Relaxed structures from a DFT study of amorphous Ni36Al24O40; melt-quenched, begun with parallel moments

They can include metastable forms, forms that only their symmetry keeps from distorting, and reference structures, such as a clean host or a free molecule. Many lattices were held, and may come from another functional. Learned potentials proposed many of the starting structures, and made any amorphous part.

A cell of the glass (34 Al, 50 Ni and 56 O atoms, net moment 31.8 μB), relaxed in PBEsol with its volume free:
140
Lattice="11.7995 0 0 0 11.7995 0 0 0 11.7995" pbc="T T T"
O 10.988 0.325 0.046
Ni 5.971 6.295 0.083
Ni 0.31 4.191 0.18
Al 4.971 9.054 0.215
O 10.516 9.492 0.224
Ni 10.045 5.306 0.323
O 2.885 0.202 0.446
Ni 4.028 4.815 0.354
Ni 10.674 7.574 0.478
O 6.771 2.971 0.615
O 8.484 11.213 0.569
O 5.687 0.353 0.672
O 9.39 2.006 0.726
Ni 8.166 6.721 0.727
Al 1.95 1.679 0.926
Al 8.498 3.52 0.875
Ni 3.754 6.968 1.017
O 6.53 9.454 0.956
Al 2.369 10.391 1.18
Al 9.642 10.336 1.517
Ni 0.194 6.031 1.638
Al 10.826 1.332 1.701
O 3.026 2.808 1.687
Ni 5.964 4.434 1.736
O 4.065 9.978 1.701
Ni 6.025 1.939 1.901
Ni 2.118 4.574 1.862
O 0.801 1.096 2.142
Al 5.145 11.366 2.144
Ni 6.188 6.701 2.417
Ni 10.449 4.378 2.518
Ni 9.802 6.692 2.487
Ni 8.071 5.079 2.571
O 8.865 9.237 2.623
Al 7.13 9.37 2.599
O 10.367 11.558 2.552
O 1.533 10.365 2.73
Ni 4.2 5.521 2.771
Ni 2.139 6.682 2.909
Al 4.18 2.903 3.046
Ni 4.145 8.222 3.009
O 10.633 2.59 3.073
O 6.603 10.988 3.081
O 4.918 1.055 3.195
Ni 8.756 2.804 3.385
Al 0.955 0.013 3.547
O 6.046 8.33 3.514
Ni 11.718 7.533 3.627
Ni 1.887 8.795 3.726
Ni 6.542 3.389 3.803
Ni 0.432 5.251 3.91
Al 6.792 0.638 4.132
O 8.546 1.013 4.214
Ni 7.865 6.824 4.154
Ni 9.581 8.442 4.303
Al 9.808 11.589 4.257
Ni 2.639 4.807 4.396
Ni 5.842 5.481 4.534
O 3.283 3.043 4.575
Ni 10.111 6.068 4.733
O 11.46 0.01 4.807
O 2.056 0.422 4.838
Ni 10.63 3.68 4.832
Ni 8.249 4.65 4.821
Ni 3.819 6.79 4.771
O 9.102 10.227 5.109
O 6.407 2.083 5.284
Ni 1.527 6.973 5.28
Ni 6.033 7.659 5.392
Al 2.798 1.765 5.641
O 6.517 11.399 5.659
Ni 8.225 2.604 5.938
Ni 10.985 7.752 6.089
Al 7.76 10.275 6.244
Al 0.608 0.392 6.279
Ni 11.712 5.435 6.306
Ni 8.697 7.107 6.438
Al 5.711 0.95 6.481
O 10.06 2.944 6.502
O 7.236 8.639 6.55
O 1.326 2.027 6.646
Ni 7.066 5.384 6.627
O 4.018 1.241 6.77
Ni 4.897 6.162 6.775
Ni 9.444 4.708 6.957
O 1.845 7.669 7.074
O 11.213 9.339 7.162
O 1.562 10.965 7.223
O 10.914 0.417 7.387
Al 1.147 9.218 7.461
O 1.191 4.87 7.62
O 8.497 10.918 7.764
O 8.261 1.918 7.91
Ni 6.63 7.456 7.861
Al 10.28 10.642 7.934
Al 1.341 3.169 8
Al 10.171 1.956 8.065
O 5.513 3.112 8.139
Ni 10.447 6.532 8.147
O 5.942 0.526 8.161
Al 7.31 3.524 8.235
O 3.706 5.74 8.18
Al 2.032 6.305 8.187
Al 4.373 1.52 8.631
Ni 8.22 5.944 8.611
Al 7.6 0.411 8.668
O 2.968 2.909 8.673
Al 4.203 4.165 8.746
O 11.695 2.698 8.897
Al 2.031 11.187 8.944
O 1.811 9.412 9.141
O 3.49 0.13 9.407
Ni 5.972 5.92 9.467
Ni 10.146 4.662 9.564
O 10.5 10.194 9.653
O 9.941 1.336 9.801
O 0.748 0.057 9.914
O 1.669 6.796 9.905
O 7.48 3.396 10.011
Ni 7.297 7.63 10.283
O 7.56 0.385 10.393
Al 11.664 1.552 10.351
O 4.882 1.796 10.419
O 4.819 4.474 10.408
Ni 9.496 6.775 10.375
O 7.76 9.471 10.388
Ni 11.706 6.199 10.519
Al 9.448 9.046 10.53
Al 1.98 8.432 10.611
Al 5.952 3.101 10.833
Ni 7.915 5.115 10.809
O 5.192 10.401 10.85
Al 11.661 10.66 11.011
Al 4.385 0.206 11.066
Al 9.105 0.734 11.282
O 3.503 8.299 11.438
Al 6.951 10.769 11.448
O 0.861 2.424 11.542
O 1.305 9.749 11.682
Ni 1.892 5.927 11.784

A cell of the glass (34 Al, 50 Ni and 56 O atoms, net moment 33.3 μB), relaxed in PBEsol with its volume free:
140
Lattice="11.6087 0 0 0 11.6087 0 0 0 11.6087" pbc="T T T"
O 7.041 0.698 0.048
Al 1.838 8.999 0.038
O 1.587 5.601 0.12
O 9.4 7.526 0.204
Al 10.838 3.167 0.329
O 10.383 1.416 0.373
O 9.467 4.343 0.505
Al 3.329 6.066 0.511
Ni 4.639 8.442 0.455
O 0.141 8.561 0.546
O 9.456 10.644 0.525
O 5.092 6.484 0.6
Al 11.076 11.378 0.622
Al 8.684 5.996 0.837
Ni 4.068 10.642 0.79
Ni 2.766 1.115 0.91
O 2.864 7.903 0.97
O 7.185 9.139 0.993
Al 8.925 9.05 1.189
Ni 4.431 2.935 1.337
O 0.416 3.456 1.625
Ni 6.441 10.846 1.616
Ni 6.928 1.733 1.711
Al 1.167 5.056 1.749
Ni 8.599 3.45 2.027
O 0.337 11.314 2.127
Ni 4.809 0.848 2.18
Ni 6.294 3.944 2.231
Ni 6.118 6.237 2.19
Al 11.483 7.99 2.223
O 2.834 5.558 2.274
O 8.052 6.52 2.379
Ni 5.943 8.579 2.425
Ni 0.715 1.646 2.513
O 0.081 6.233 2.608
O 9.878 8.647 2.631
Ni 2.746 11.397 2.846
Ni 3.061 8.816 2.907
Ni 9.01 1.382 2.96
Ni 2.921 2.155 3.001
O 1.087 8.839 3.134
Ni 3.886 4.324 3.17
Ni 4.842 10.436 3.289
Ni 4.171 6.645 3.517
Ni 8.003 5.104 3.589
Al 0.587 10.46 3.701
Ni 6.817 0.369 3.775
Ni 5.183 2.573 3.808
Ni 7.428 2.696 3.911
Ni 7.143 9.667 4.174
Ni 9.613 3.45 4.282
Ni 5.787 4.977 4.343
Ni 6.787 7.195 4.268
Ni 10.795 1.398 4.402
Al 11.362 6.025 4.391
Ni 9.099 11.197 4.359
Ni 4.928 8.565 4.645
Al 9.398 8.652 4.553
O 10.654 10.077 4.592
Al 4.074 0.732 4.656
O 9.888 6.924 4.664
Ni 1.694 0.867 4.798
O 11.209 4.351 4.878
Ni 3.092 10.117 5.04
Ni 3.188 3.012 5.108
Ni 2.806 7.634 5.153
O 1.054 6.684 5.408
O 1.245 10.558 5.449
Ni 8.675 1.608 5.613
Ni 5.419 10.714 5.617
Ni 8.456 6.237 5.685
Ni 6.314 1.425 5.833
Ni 7.62 3.958 5.779
Ni 4.923 6.593 5.899
O 0.34 1.772 5.961
Ni 5.298 3.549 6.033
Ni 7.61 10.978 6.13
Al 0.453 3.561 6.186
Ni 6.932 8.537 6.215
Al 11.437 9.793 6.329
O 2.144 3.94 6.371
O 9.917 8.818 6.447
Ni 4.193 1.595 6.867
O 7.407 5.376 6.923
Ni 4.685 9.002 6.977
Al 0.649 6.842 7.109
Ni 3.537 11.109 7.199
O 0.869 8.609 7.343
Al 11.187 1.059 7.387
O 9.542 1.691 7.402
O 4.164 5.897 7.477
O 10.582 6.429 7.651
O 11.009 10.929 7.658
O 4.456 3.31 7.769
Al 2.987 4.596 7.781
Ni 5.866 11.463 7.806
O 11.487 3.845 7.867
Al 9.616 7.925 7.896
O 7.905 7.746 8.229
O 1.667 5.971 8.256
O 6.785 1.418 8.467
Al 7.432 6.03 8.55
Ni 6.651 9.285 8.489
O 3.718 8.493 8.551
Al 2.054 9.064 8.573
O 2.348 10.797 8.71
O 0.659 1.321 8.761
Al 8.492 1.421 8.752
Al 5.649 2.665 8.912
Al 4.396 6.91 8.897
Al 10.613 5.061 8.981
Al 0.804 2.99 9.241
O 2.426 3.725 9.314
O 8.838 5.102 9.305
Al 10.417 10.566 9.307
O 10.225 8.811 9.378
Ni 4.691 10.138 9.432
O 5.963 6.4 9.495
O 9.037 11.582 9.643
O 6.444 3.923 9.822
Al 1.582 0.17 10.004
Al 1.568 6.31 10.047
O 1.445 8.241 10.049
O 4.658 1.824 10.142
O 11.329 6.296 10.107
O 3.389 6.362 10.237
O 8.654 2.354 10.272
O 11.237 3.703 10.304
O 0.021 10.997 10.544
Al 8.131 4.011 10.585
Al 3.304 2.891 10.661
Al 10.838 7.832 10.754
O 1.938 1.731 10.869
Al 5.683 5.278 10.929
Al 5.391 0.38 10.965
Ni 6.241 9.643 11.046
Al 8.787 0.744 11.314
O 2.345 10.679 11.42
O 4.178 4.249 11.487
O 7.354 5.353 11.527

A cell of the glass (34 Al, 50 Ni and 56 O atoms, net moment 30.1 μB), relaxed in PBEsol with its volume free:
140
Lattice="11.7353 0 0 0 11.7353 0 0 0 11.7353" pbc="T T T"
O 11.301 7.288 0.321
Al 5.446 8.618 0.298
O 6.259 10.37 0.268
O 11.197 2.689 0.433
Ni 6.259 3.686 0.511
Ni 11.236 0.809 0.614
Al 10.558 5.697 0.664
O 5.069 6.894 0.833
Ni 3.285 2.925 1.024
O 7.952 8.447 0.952
Al 1.096 6.789 1.113
Ni 10.784 10.298 1.18
O 3.144 4.859 1.274
Ni 6.318 0.495 1.428
Ni 8.457 4.087 1.375
Ni 2.948 10.174 1.386
O 9.047 5.887 1.48
Ni 8.972 0.262 1.552
Ni 1.009 2.533 1.573
O 0.248 5.289 1.587
Ni 3.918 0.623 1.663
Al 7.319 9.981 1.754
Ni 1.457 0.214 1.988
Ni 10.227 2.499 2.067
Al 8.293 7.241 2.223
O 5.764 8.83 2.178
Ni 7.75 2.139 2.283
Ni 5.317 2.517 2.307
O 1.446 7.827 2.477
Al 5.34 7.134 2.57
Ni 0.967 9.757 2.656
Ni 6.821 4.264 3.005
Al 3.381 4.792 3.012
Ni 5.257 10.476 3.003
Ni 11.029 11.688 2.997
Ni 0.336 4.166 3.114
Ni 9.323 10.094 3.055
Ni 2.69 1.958 3.16
O 6.913 6.444 3.182
O 5 4.156 3.36
O 3.924 6.579 3.396
O 8.982 8.237 3.475
Ni 3.102 11.083 3.516
Ni 7.399 11.682 3.491
Ni 9 3.648 3.715
Ni 0.19 1.963 3.831
Al 2.265 7.05 3.804
Ni 5.109 0.83 3.881
O 1.85 5.266 3.936
Ni 9.294 1.278 3.954
Ni 7.035 2.251 4.475
Ni 1.212 11.681 4.477
Ni 11.33 9.978 4.593
Ni 4.429 2.951 4.659
Ni 1.976 3.45 4.777
Ni 6.718 9.854 4.842
Al 7.099 6.484 5.057
O 2.15 8.028 5.201
O 6.203 8.015 5.249
Al 9.489 8.324 5.187
Ni 8.953 10.852 5.183
Ni 3.188 1.051 5.261
O 9.966 4.356 5.252
O 11.228 8.189 5.257
Ni 4.588 10.848 5.302
Ni 10.912 0.404 5.469
Al 10.497 2.722 5.629
Ni 6.559 0.324 5.708
O 8.757 6.784 5.705
Al 2.218 9.801 5.667
O 6.537 5.103 5.877
Ni 1.027 1.723 6.117
Ni 8.696 1.073 6.409
Al 9.869 5.616 6.438
Al 0.82 7.679 6.392
O 3.867 9.567 6.518
Al 5.114 8.247 6.595
O 9.058 9.417 6.594
O 11.508 6.157 6.828
Al 3.739 2.89 6.963
O 1.094 9.364 7.067
Ni 7.786 10.6 7.226
O 9.672 2.519 7.262
Ni 10.325 10.668 7.261
O 1.995 2.76 7.352
O 4.741 6.741 7.38
O 7.074 0.559 7.539
Al 6.029 5.015 7.553
O 2.004 6.855 7.601
O 4.287 4.384 7.814
Ni 10.948 1.154 7.872
O 6.917 3.381 8.045
O 4.546 1.741 8.135
O 9.366 5.068 8.104
O 5.674 8.962 8.147
Al 3.394 5.931 8.293
Al 4.173 10.037 8.314
O 2.738 11.332 8.29
Al 8.645 3.435 8.402
Al 0.702 5.974 8.365
Al 6.266 1.809 8.495
O 11.657 11.25 8.499
Al 1.437 10.086 8.678
O 6.807 6.043 8.763
Al 1.457 3.158 8.968
O 2.955 9.011 9.021
O 1.877 4.873 9.099
Al 5.739 7.367 9.148
Al 3.564 0.789 9.298
O 11.516 2.928 9.256
O 11.33 6.839 9.371
Al 9.683 6.055 9.542
O 4.923 11.12 9.57
O 4.074 6.736 9.888
O 2.494 2.101 9.953
O 8.856 2.735 10.005
Ni 11.598 0.307 10.141
O 9.179 7.587 10.133
O 8.061 10.519 10.117
O 6.549 1.303 10.197
O 0.9 9.116 10.299
Ni 3.829 3.303 10.525
Al 2.693 8.23 10.543
Al 6.486 11.269 10.468
Al 10.45 3.13 10.624
O 6.428 8.243 10.573
Al 11.023 8.216 10.576
O 10.156 4.915 10.854
Al 8.157 8.781 10.885
Al 9.524 11.289 10.962
O 5.043 4.473 11.112
O 10.019 9.563 11.266
Ni 3.904 11.218 11.314
Ni 2.112 1.088 11.639
Ni 5.066 1.668 11.584
Ni 7.84 1.938 11.621
O 2.311 6.843 11.585
Al 3.93 5.838 11.652
O 3.775 9.186 11.653
Ni 1.053 10.663 11.698
